First-principles data

Calculations on a Co adatom on Al(111) with transition-state theory on PBEsol with r2SCAN+rVV10's prefactor (remark: the same calculation in r2SCAN+rVV10 missed its lab check on barriers; functionals disagree on its spin; the prefactor is assumed, and may be tenfold off) yield a kex per path, adatom ↔ surface atom (T = 25 °C) of 9.1e+10 s⁻¹. Calculations on the attack of an F⁻ ion on Ge(GeH3)(OH)2–H (a cluster mimicking germanium) with Ge–H bond cleavage under aqueous conditions (3 further explicit waters, etchant at 1 mol/L, associative path) with ωB97M-V/SMD//B3LYP-D4 (remark: this method missed its lab check) yield an electronic energy of the product complex relative to the isolated reactants of -40.7 kJ/mol. With harmonic transition-state theory on optB88-vdW//rev-vdW-DF2, we obtain for BBr2* → BBr* + Br* on Mo(321) (remark: the same calculation in rev-vdW-DF2 missed its lab check on barriers) a 200 °C forward rate constant, log10(k/s⁻¹) of 12.2, a 300 °C forward rate constant, log10(k/s⁻¹) of 12.3, a 400 °C forward rate constant, log10(k/s⁻¹) of 12.4 and a log10 of the reverse rate coefficient in s⁻¹ per surface site at 300 °C, for unit coverages of the reacting species of -4.7. With r2SCAN meta-GGA, we obtain for the Σ19 (116)[1-10] symmetric tilt grain boundary in rock-salt TiN (remark: not checked against measurements) an ideal fracture energy referenced to plain, relaxed crystal surfaces of 1.72 J/m^2 and a bulk work of separation W_sep for the same planes as the GB of 4.22 J/m^2. With HSE06 hybrid DFT, we obtain for a substitutional silicon impurity at the nitrogen site in AlN (in its lowest form at each charge) (remark: not checked against measurements) a hydrostatic strain-induced shift in formation energy for charge state q = 0 at ΔV/V = -1.5% of 360 meV, a hydrostatic strain-induced shift in formation energy for charge state q = 0 at ΔV/V = +1.5% of -353 meV, a change in defect formation energy at -2% biaxial strain in the (001) plane for charge state 0 of 594 meV, a change in defect formation energy at +2% biaxial strain in the (001) plane for charge state 0 of -815 meV, an E_form(ε = -1%) − E_form(ε = 0), uniaxial σ ∥ [100], q = 0, lowest-energy orientation of 54 meV and an E_form(ε = +1%) − E_form(ε = 0), uniaxial σ ∥ [100], q = 0, lowest-energy orientation of -155 meV. Calculations on N on O's site next to a vacancy of Zn in InGaZnO4 [P2/m] (Ga and Zn ordered in rows, charge -2, spin 1/2, on the O site with 2 Ga and 2 Zn at a mean 2.03 Å, about Cs symmetry, nucleus: O with 2 Ga at 1.81 to 1.97 Å and 1 Zn at 1.91 Å, 2.84 Å from the atom with the most spin, mean of 2 alike) with HSE06 hybrid DFT yield an isotropic hyperfine parameter a for ¹⁷O of -10.0 MHz, an anisotropic ¹⁷O hyperfine coupling constant b (A∥ = a + 2b) of -3.45 MHz, a ¹⁷O quadrupole coupling constant of 4.32 MHz, an EFG asymmetry (Vxx − Vyy)/Vzz of 0.70, an atomic spin population (Voronoi partitioning) of 0.019 electrons and a site-projected net spin of s character (PAW sphere) of 0.001 electrons. With rev-vdW-DF2//r2SCAN+rVV10, we obtain for the etch step HBr(g) → Br (on 2 Sr) + H (on 1 O) (HBr splitting its H-Br bond, starting over Sr and O) on bare tetragonal SrTiO3(001), SrO-ended (1.21 nm² cell) (remark: not checked against measurements) a reaction energy from the separated reactants to the product of -2.61 eV. Calculations on layered hexagonal (held flat) ZnO with Mg on 16.7% of the cation sites (clamped to the wurtzite phase's (0001) plane at +3% biaxial strain, one quasi-random Zn40Mg8O48 cell) with r2SCAN+rVV10 yield a V per cation of 21.86 Å3, a c/a lattice parameter ratio of 1.369 and an in-plane film stress, averaged over the two in-plane directions (tensile > 0) of -8.7 GPa. Calculations on the reaction Zr(C2H5)2* + 2 F* → Zr vacancy + ZrF2(C2H5)2(g) at a top Zr atom (originally bonded to already come out onto the surface, 6.4 Å from its site, and has 6 F) on surface-fluorinated monoclinic ZrO2(-111) (F coverage: 18.0 atoms/nm²) (in a rebuilt form of the surface, 1.33 nm² cell) with rev-vdW-DF2//r2SCAN+rVV10 (remark: not checked against measurements; the surface has many rebuilt forms, and lower ones may exist; the surface is metastable, as it has a lower form) yield a desorption energy (E_des) of the etch product of 1.88 eV. With HSE06 hybrid DFT, we obtain for filled skutterudite LaOs4P12 [Im-3] (r2SCAN structure) a ρ₀λ figure of merit in the constant-mean-free-path approximation of 44.9 ×10⁻¹⁶ Ω m². With PBEsol on r2SCAN+rVV10 geometries, we obtain for aluminum replacing hafnium paired with a vacancy of oxygen at the 180-degree domain wall on (010) in polar orthorhombic (Pca21) Hf0.5Zr0.5O2 (with the tetragonal pattern kept and the polar layers in register, cations ordered in planes that alternate along c, charge +1, defect at (0, 0, 0) and (0.25, -0.25, -0.25) of the non-polar parent's cell, 3-fold O site, one defect per 53 Å² of wall, wall moving with oxygen staying in its cation tetrahedron) (remark: not checked against measurements) a clean-wall barrier for an equal wall area of 0.127 eV. With r2SCAN on r2SCAN+rVV10 geometries, we obtain for a C atom (bonded to 2 H, N and C; one of 2 alike) of intact adsorbed SiH3(NEt2) on Si(100)-p(2×2) (clean, buckled dimers) (coverage 0.85 per nm²) (remark: at best metastable, as a reacted form is lower) a Bader charge on C in the ground state of 0.25 e, a Q_Bader of C (final state, incl. core-hole charge) of -0.77 e, a Bader electron gain ΔN of the adsorbate in response to core ionization (overestimates the transferred charge) of 0.25 and an initial-state ΔBE(C 1s) range across like atoms (max − min) of 0.09 eV. With r2SCAN+rVV10, we obtain for a free-standing HfO2 slab (parent phase: monoclinic P21/c, orientation: (001), cation layers: 6) (at -1.5% biaxial strain, bare) (remark: the same calculation in HSE06 missed its lab check; the k-mesh can miss a band edge) a bulk-referenced ionization potential (average of the two surfaces) of 7.91 eV. Calculations on an adsorbed Ir2 cluster on the basal plane of monolayer 1T-HfS2 (lowest form found, including any reaction with the surface) with r2SCAN+rVV10 (remark: this method missed its lab check; it reacts with the surface, and a lower structure may well be missing) yield an Eb = [n E_adatom/slab − E_cluster/slab − (n − 1) E_slab]/n of 1.14 eV, a ΔE per atom relative to bulk metal of 1.57 eV and a binding energy per atom relative to free atoms (positive = bound) of 6.01 eV. With r2SCAN meta-GGA, we obtain for an O atom (bonded to 2 Ga and 1 Zn; 3.12 Å from the defect) at an O vacancy holding one H (charge +1; as H on metal; the missing O was bonded to 3 Ga; nearest metals Ga at 1.8 Å, Ga at 2.0 Å, Ga at 2.3 Å, Ga at 3.3 Å and Zn at 3.4 Å) in amorphous Ga-Zn oxide (Ga:Zn = 2:1) (remark: not checked against measurements; a learned potential made the glass; without the cell's charged background, about 0.2 eV higher per unit of positive charge; with the core hole its sign may differ) an initial-state ΔBE(O 1s) vs. the O mean in the defect-free film of 0.16 eV and a change in the atom's initial-state O 1s binding energy on introducing the defect of 0.16 eV. With r2SCAN+rVV10, we obtain for wurtzite-structure Zn0.67Mg0.33O with 8.33% cation-site occupancy by indium and 4.17% charge-compensating metal-site vacancies (stress-free, one quasi-random Zn26Mg16In4O48 cell) (remark: not checked against measurements) a thickness-extensional coupling factor squared, k_t² of 39.0 %. With PBEsol ΔSCF on r2SCAN geometries, we obtain for a substitutional osmium impurity at the silicon site in beta-Si3N4 [P63/m] (charge 0, atom: Si with 4 N at 1.69 to 1.75 Å, 3.0 Å from the defect) (remark: such values missed their lab check; the frozen core may make Si's shifts 10 to 20% too large) a change in silicon 2p binding energy from its perfect-crystal value of -0.36 eV. Calculations on a Rh adatom on Cu(110) with transition-state theory on r2SCAN+rVV10 (remark: this method missed its lab check on barriers; the prefactor is assumed, and may be tenfold off) yield a kex per path, adatom ↔ surface atom (T = 25 °C) of 1.7e+06 s⁻¹, a kex per path, adatom ↔ surface atom (T = 100 °C) of 3e+07 s⁻¹, a kex per path, adatom ↔ surface atom (T = 250 °C) of 7.6e+08 s⁻¹ and a kex per path, adatom ↔ surface atom (T = 400 °C) of 4.5e+09 s⁻¹. Calculations on the hydrogen interstitial in MgO (charge -1) with r2SCAN meta-GGA yield a radial distance R of the 4 nearest Mg atoms from H of 1.76 angstrom, a H–Mg bond-stretching stiffness for each of the 4 Mg atoms closest to H of 4.6 eV/Å², a radial distance R of the 4 nearest O atoms from H of 2.08 angstrom and a H–O bond-stretching stiffness for each of the 4 O atoms closest to H of 5.1 eV/Å². With rev-vdW-DF2//PBE0-D3(BJ), we obtain for the gas-phase reaction Pt(CH3)2(cod) → Pt(cod) + C2H6 (cod: 1,5-cyclooctadiene) (remark: not checked against measurements) a ΔHr(T = 298 K) of 179.2 kJ/mol. With rev-vdW-DF2//r2SCAN+rVV10, we obtain for the reaction Ta(NMe2)5 → Ta(NMe2)4* + NMe2* (Ta(NMe2)5 = pentakis(dimethylamido)tantalum) at a full inhibitor layer of acetic acid (bound by AcOH → C2H3O2* + ½ H2; 7.4 per nm²) on clean tungsten (110) surface (1.48 nm² cell) (remark: not checked against measurements; a surface atom is drawn up, over an unknown barrier; from a constrained structure, not a true saddle; the inhibitors move aside, over an unknown barrier) a transition-state energy referenced to the reactants at infinite separation of 7.13 eV, an activation barrier from the adsorbed state of 7.67 eV and a shift of the transition-state energy by the inhibitor, inhibited less uninhibited surface, each at its best site of 9.16 eV. Calculations on a pair of neutral He and Rh atoms in vacuum (lowest electronic state found, head-on collision, by centre-of-mass energy) with scalar-relativistic Hartree-Fock (remark: not checked against measurements) yield a minimum internuclear distance at a collision energy of 1000 eV of 0.2704 angstrom and a minimum internuclear distance at a collision energy of 3000 eV of 0.152 angstrom. Calculations on an O atom (bonded to 5 Y at 2.17 to 2.79 Å; 5.0 Å into the amorphous Y2O3 from the interface) in a stack of Y2O3 on SiO2 (both amorphous) with r2SCAN ΔSCF on HSE06 geometries (remark: atoms' shifts narrowly missed their lab check; one small model of the interface) yield an O 1s binding energy shift relative to the average inside the amorphous Y2O3 of 0.29 eV. Calculations on a pair of neutral He and Tc atoms in vacuum (lowest electronic state found, classical scattering by the repulsive part of the potential, He striking Tc at rest, by laboratory energy) with scalar-relativistic r2SCAN (remark: not checked against measurements) yield a Sn(E = 104 eV) of 12.2 eV Å², a Sn(E = 312 eV) of 18.9 eV Å², a Sn(E = 1041 eV) of 25.8 eV Å² and a Sn(E = 3123 eV) of 27.0 eV Å². Calculations on gaseous GeH2(OMe2) (name: (dimethyl ether)dihydridogermanium) with binary-encounter-Bethe (BEB) theory on Hartree-Fock orbitals with an ωB97M-V threshold (remark: not checked against measurements) yield a total electron ionization cross section at 70 eV of 11.8 Å², a total electron ionization cross section at 100 eV of 11.3 Å², a total electron ionization cross section at 200 eV of 8.74 Å², a total electron ionization cross section at 500 eV of 5.05 Å² and a total electron ionization cross section at 1000 eV of 3.04 Å². With HSE06 on r2SCAN+rVV10 geometries, we obtain for (Zn, O)-codoped zb-Al0.75Sc0.25N (Zn on 8.33% of cation sites, O on 8.33% of anion sites) (stress-free, one quasi-random Al32Sc12Zn4N44O4 cell) (remark: not checked against measurements) a VBM relative to wurtzite, aligned at the anions of -0.11 eV and a ΔCBM vs. wurtzite, anion alignment of -0.67 eV. Calculations on the etch step *NiF + *F → NiF2(g) (the Ni is an adatom, and takes F from the terrace) on NiAl(110) with 9.7 F per nm² on its terrace (0.92 nm² cell) with r2SCAN+rVV10 (remark: not checked against measurements) yield a reaction energy to the adsorbed product in its most stable configuration found of -0.25 eV. Calculations on an O atom (bonded to 2 In and 1 Ga at 1.88 to 2.18 Å) in amorphous In-Ga-Zn oxide (In:Ga:Zn = 1:3:2) (defect-free, quenched sample 3) with LAK on r2SCAN geometries (remark: such values missed their lab check; a learned potential made the glass) yield a nuclear quadrupole coupling constant C_Q of ¹⁷O of 4.38 MHz. Calculations on the reaction Ru(PhEt)(Et-chd) → Ru(PhEt)* + Et-chd (Ru(PhEt)(Et-chd) = (1-ethyl-1,4-cyclohexadiene)(ethylbenzene)ruthenium) at a full inhibitor layer of acetic acid (bound by AcOH + OH* → C2H3O2* + H2O; 3.4 per nm²), less one molecule per cell, on amorphous SiO2 surface bearing 4.1 OH groups per nm² (1.45 nm² cell) with r2SCAN+rVV10 (remark: not checked against measurements; one patch of a glass that a learned potential made; the separated products may be too high; the slab has a lower form) yield a reaction energy to the fully separated products, referenced to the separated reactants of 1.06 eV. Calculations on Al_4/c-TaN(100) (clean surface, distorted cubic substrate) (lowest form found, unreacted with the surface) with r2SCAN+rVV10 (remark: this method missed its lab check; a larger cell may hold a lower, longer shape; the program warned about an electronic state; the slab's magnetism may be an artefact; a soft, vacancy-free slab, unlike the real crystal) yield an Eb = [n E_adatom/slab − E_cluster/slab − (n − 1) E_slab]/n of 0.20 eV, an energy to remove one atom from the cluster as an isolated adatom of 0.35 eV, a ΔE per atom relative to bulk metal of 0.16 eV, a binding energy per atom relative to free atoms (positive = bound) of 3.58 eV and an E_frag (2 + 2 atoms, fragments adsorbed) of 0.32 eV. Calculations on one impact of a neutral 14 eV Ar atom on (0001)-oriented graphite (incident at 45° from the normal, on a line that passes 1.42 Å from C at the top and 0.43 Å from C at the top, slab at 0 K, depths below the host's highest atom, negative above it) with r2SCAN molecular dynamics (remark: one trajectory, not a mean) yield a lattice kinetic energy of the slab at time 161.5 fs of 4.11 eV. With r2SCAN+rVV10, we obtain for a neutral C atom on Si's site in clean Si(001)-(2×1) with a top layer of P (2.36 nm² cell) a mean length of the C atom's bonds to the host (in the ninth atomic layer) of 2.01 Å.